Within r2SCAN, orthorhombic Al3Zn [Cmmm, No. 65] is found to have a states at the Fermi level per eV per atom of its element (Zn 3d) of 0.015 and a states at the Fermi level per eV per atom of its element (Al 3p) of 0.23.

Within r2SCAN+rVV10, monoclinic antimony selenide [C2/m, No. 12] is found to have a hole density of states mass of 0.83 m_e, an effective density of valence states at 300 K of 1.9e+19 per cm³ and a distance to the next valence band of 0.20 eV.

monoclinic O2Bi2F7 [C2/m, No. 12] was studied in r2SCAN+rVV10, where its volume equals 21 Å³/atom.

Sr2RuGa2 [C2/m] was studied in r2SCAN, where its unscreened plasma energy of free electrons equals 2.63 eV, its least unscreened plasma energy over polarisations equals 1.66 eV, its lowest plasmon equals 11.67 eV, its plasmonic quality −ε1/ε2 at 633 nm equals 0.12, its sunlight absorbed by an opaque piece equals 47 % and its daylight through a 10 nm film equals 33 %.

orthorhombic SiPI [Pca21, No. 29] was studied in r2SCAN, where its r2SCAN gap without the coupling equals 2.38 eV.

monoclinic BiLuO4 [C2/c, No. 15] was studied in r2SCAN shifted to the HSE06 gap, where its calculated onset above band gap equals 0.12 eV, its onset of direct absorption at 10 per μm equals 2.89 eV, its direct absorption at 589 nm equals 0.00 per μm and its efficiency of an ideal solar cell 0.5 μm thick by direct absorption equals 17.7 %.

Within r2SCAN+rVV10, orthorhombic Y4CBiSb [Cmcm, No. 63] is found to have a plasma frequency of 2.86 eV, a rms Fermi velocity of 3.37 ×10⁵ m/s, a resistivity times mean free path of 22.4 ×10⁻¹⁶ Ω m², a lowest plasma frequency of 2.59 eV, a highest plasma frequency of 3.04 eV and a resistivity times mean free path along best axis of 20.6 ×10⁻¹⁶ Ω m².

hexagonal Ti4GaN2S [P-6m2, No. 187] was studied in r2SCAN, where its resistivity times mean free path along worst axis equals 29.8 ×10⁻¹⁶ Ω m².

Within r2SCAN, RbK2ScV2O8 [P-3m1] is found to have an electron mass (in the ab plane) of 1.2 m_e and an electron mass (along c) of 3.6 m_e.

Within r2SCAN, cubic strontium zinc tungstate [Fm-3m, No. 225] is found to have a distance to the next valence band of 0.00 eV.

Within r2SCAN, cubic AuAsF6 [F-43m, No. 216] is found to have a mean Bader basin volume (Au) of 21.7 Å³, a mean Bader basin volume (As) of 5.0 Å³ and a mean Bader basin volume (F) of 14.2 Å³.

VO(H2PO4)2 [P4/ncc] was studied in r2SCAN+U, where its largest spin moment within a sphere equals 0.73 μB and its best other order less best altermagnet equals -0.3 meV per magnetic atom.

orthorhombic Ga2AuMgBa [Imm2, No. 44] was studied in r2SCAN, where its nearest neighbours (Ga–Ga) equals 2.69 Å, its nearest neighbours (Au–Ga) equals 2.70 Å, its nearest neighbours (Mg–Au) equals 2.71 Å and its nearest neighbours (Ba–Ga) equals 3.48 Å.

Within r2SCAN, Ho4O4(BO3)Cl [P21/c] is found to have a hole mass (at 11° from the normal to the ab plane) of 5.4 m_e, a hole mass (along b) of 6.3 m_e and a hole mass (at 11° from a) of 14 m_e.

Within r2SCAN, NbO [Pm-3m] is found to have an absorption of a small sphere in water (400 to 700 nm) of 18 μm²/μm³ and an absorption of a small sphere in water (700 to 1350 nm) of 6.8 μm²/μm³.

C10H10O6 [C2/c] was studied in r2SCAN+rVV10, where its nearest neighbours (H–O) equals 0.98 Å, its nearest neighbours (C–H) equals 1.08 Å, its nearest neighbours (C–O) equals 1.22 Å and its nearest neighbours (C–C) equals 1.39 Å.